Simulation summary

With r2SCAN, from the Fermi surface, we obtain for L12 ScAl3 [Pm-3m] a mean plasma frequency of 5.94 eV.

With r2SCAN meta-GGA, we obtain for TiSnF6 [P1] a ΔH_f of -3.20 eV/atom.

With r2SCAN meta-GGA, we obtain for the (10-14) surface of CaSn(BO3)2 [R-3] a γ_surf of 0.95 J/m^2.

Calculations on Pb2In2S5 [Cmcm] with r2SCAN meta-GGA yield a ΔH_f of -0.67 eV/atom.

Calculations on HfTi₃W₂Al₂ [Pn3̄m, cubic] with DFT (PBEsol) yield a density of 9.48 g/cm^3, an energy relative to competing phases of 100 meV/atom and a total DOS at the Fermi energy of 0.65 per eV per atom.

With r2SCAN meta-GGA, we obtain for Hf₄Si₃AsTe₄ [Pmm2, orthorhombic] an electrical resistivity due to phonon scattering at room temperature in the direction of highest conductivity, calculated with r²SCAN of 11.99 μΩ-cm.

With HSE06 hybrid DFT, we obtain for W4Re3Ru [Im-3m] (remark: the magnetic order is undecided) a magnetic moment per atom of 0.31 Bohr magnetons per atom.

Calculations on Y₂Zr₂O₇ (yttrium zirconate) [Fd3̄m, cubic] with r2SCAN meta-GGA yield a shear modulus of 97 GPa and a tensile modulus of 245 GPa.

Calculations on MgZnSc₃SbS₈ [R3m, rhombohedral] (temperature: 300, bands: hse06, doping: 20) with r2SCAN's bands fitted to HSE06's (without spin-orbit coupling) yield a HSE06 band gap of the band structure used (negative for band overlap) of 1.06 eV.

With HSE06 hybrid DFT, we obtain for Cs2PdI2Cl4 [I4/mmm] a theoretical minimum direct energy gap of 1.70 eV.

With HSE06 hybrid DFT, we obtain for In₂SnS [I4̄2d, tetragonal] an atomic volume of 31.0 Å³ per atom.

Calculations on ScS (scandium monosulphide) [P6₃/mmc, hexagonal] with r2SCAN meta-GGA yield a K_0 of 107 GPa.

With r2SCAN+D4, we obtain for ZrNb₂ [Fd3̄m, cubic] a shear modulus of 25 GPa and a tensile modulus of 71 GPa.

Calculations on Mg₄VO₅ [P3̄m1, trigonal] with r2SCAN+U yield a theoretical bandgap energy of 2.02 eV.

With r2SCAN meta-GGA, we obtain for NbMoCH [P4/mmm, tetragonal] a theoretical bandgap energy of 0.00 eV.

Calculations on ScZrN₂ [I4₁/amd, tetragonal] with r2SCAN meta-GGA yield a K_0 of 241 GPa.

Calculations on the CaSnBi₂ (1 0 2) surface [I4̄2d, tetragonal] with r2SCAN meta-GGA yield an electron work function of 4.30 eV.

With r2SCAN meta-GGA, we obtain for Ti3In [I4/mmm] a ΔH_f of -0.20 eV/atom.

With r2SCAN meta-GGA, we obtain for the Ta₃Os (2 1 0) surface [Pm3̄n, cubic] a γ_surf of 3.16 J/m^2.

With r2SCAN meta-GGA, we obtain for the Cu₂CdSiS₄ (0 0 1) surface [P4̄2m, tetragonal] a valence band maximum below the vacuum level of 4.75 eV.

With r2SCAN meta-GGA, we obtain for the Al₂H₃F₃ (0 1 1) surface [P1, triclinic] (remark: may be polar) a γ_surf of 1.89 J/m^2.

Calculations on AlNOF₄ [Pmmn, orthorhombic] with r2SCAN+rVV10 yield a ΔH_f of -2.48 eV/atom.

Calculations on ScZr₇N₈ [P6̄m2, hexagonal] with r2SCAN+rVV10, for the best-conducting or the mean polarisation (remark: above a zero of ε1 at 2.47 eV that is too damped to count) yield a lowest plasmon energy ħω_p (highest-conductivity or averaged polarization) of 13.99 eV.

Calculations on the (310) surface of Fe3Co4Ga [Im-3m] with r2SCAN meta-GGA yield a γ_surf of 2.74 J/m^2.